[r2SCAN] orthorhombic ZnRu3Ti4 (Pmmm): colour CIELAB (L*) = 79, colour CIELAB (a*) = 2, colour CIELAB (b*) = -1, colour CIELAB (C*) = 2
[r2SCAN] TaPdCu (P-6m2): colour CIELAB (L*) = 80, colour CIELAB (a*) = -3, colour CIELAB (b*) = 1, colour CIELAB (C*) = 3
[r2SCAN] tetragonal CuTh2C2 (I4/mmm): colour CIELAB (L*) = 69, colour CIELAB (a*) = 3, colour CIELAB (b*) = 1, colour CIELAB (C*) = 3
[r2SCAN] monoclinic NiY3Ge3 (C2/m): colour CIELAB (L*) = 71, colour CIELAB (a*) = 0.00, colour CIELAB (b*) = 1, colour CIELAB (C*) = 1
[r2SCAN] orthorhombic Al5Ru6Nb (Immm): colour CIELAB (L*) = 68, colour CIELAB (a*) = 1, colour CIELAB (b*) = -9, colour CIELAB (C*) = 9
[r2SCAN] orthorhombic GaMg4Ge3 (Pmm2): colour CIELAB (L*) = 75, colour CIELAB (a*) = 2, colour CIELAB (b*) = -8, colour CIELAB (C*) = 9
[r²SCAN+U] tetragonal Rh2MnO6 (P42/mnm): colour CIELAB (L*) = 64, colour CIELAB (a*) = 3, colour CIELAB (b*) = 1, colour CIELAB (C*) = 3
[r2SCAN] Sc2Pt2Zn (P4/mbm): colour CIELAB (L*) = 78, colour CIELAB (a*) = 1, colour CIELAB (b*) = 4, colour CIELAB (C*) = 4
[r2SCAN] LaAgZnGa2 (I-4m2): colour CIELAB (L*) = 77, colour CIELAB (a*) = 0.00, colour CIELAB (b*) = -1, colour CIELAB (C*) = 1
[r2SCAN] monoclinic IrRhW (P21/m): colour CIELAB (L*) = 83, colour CIELAB (a*) = -2, colour CIELAB (b*) = -1, colour CIELAB (C*) = 2
[r2SCAN] Pt7Sb (Fm-3m): colour CIELAB (L*) = 83, colour CIELAB (a*) = -4, colour CIELAB (b*) = 4, colour CIELAB (C*) = 6
[r2SCAN] tetragonal SnPd6Hf (P4/mmm): colour CIELAB (L*) = 81, colour CIELAB (a*) = -1, colour CIELAB (b*) = -4, colour CIELAB (C*) = 4
[r2SCAN] tetragonal PdNiLaSb2 (P4/nmm): colour CIELAB (L*) = 74, colour CIELAB (a*) = 1, colour CIELAB (b*) = 4, colour CIELAB (C*) = 5
[r2SCAN] Pd6PtGe (Cmmm): colour CIELAB (L*) = 82, colour CIELAB (a*) = 2, colour CIELAB (b*) = 3, colour CIELAB (C*) = 4
[r2SCAN] ZrSn (Pnma): colour CIELAB (L*) = 75, colour CIELAB (a*) = -1, colour CIELAB (b*) = 5, colour CIELAB (C*) = 5
[r2SCAN] orthorhombic AlRhLu (Pnma): colour CIELAB (L*) = 77, colour CIELAB (a*) = 4, colour CIELAB (b*) = -4, colour CIELAB (C*) = 6
[r2SCAN] tetragonal CoFeV (I4mm): colour CIELAB (L*) = 78, colour CIELAB (a*) = 3, colour CIELAB (b*) = -2, colour CIELAB (C*) = 4
[r2SCAN] orthorhombic AuAg2Te3 (Immm): colour CIELAB (L*) = 67, colour CIELAB (a*) = 38, colour CIELAB (b*) = 2, colour CIELAB (C*) = 38
[r²SCAN+rVV10] Sr2La4Sb3O2 (I4/mmm): colour CIELAB (L*) = 59, colour CIELAB (a*) = -3, colour CIELAB (b*) = -12, colour CIELAB (C*) = 12
[r2SCAN] hexagonal Sn3Nb2Zr3 (P63/mcm): colour CIELAB (L*) = 77, colour CIELAB (a*) = 2, colour CIELAB (b*) = 7, colour CIELAB (C*) = 7
[r2SCAN] FeCo2Ni9 (P4/mmm): colour CIELAB (L*) = 86, colour CIELAB (a*) = 1, colour CIELAB (b*) = 1, colour CIELAB (C*) = 1
[r2SCAN] cubic Cu3Ta3N (Fd-3m): colour CIELAB (L*) = 77, colour CIELAB (a*) = -2, colour CIELAB (b*) = 6, colour CIELAB (C*) = 6
[r2SCAN] tetragonal Zn2CuMn (P4/mmm): colour CIELAB (L*) = 81, colour CIELAB (a*) = 3, colour CIELAB (b*) = 2, colour CIELAB (C*) = 4
[r2SCAN] tetragonal AuMg2SrSi (I4mm): colour CIELAB (L*) = 80, colour CIELAB (a*) = -4, colour CIELAB (b*) = -1, colour CIELAB (C*) = 5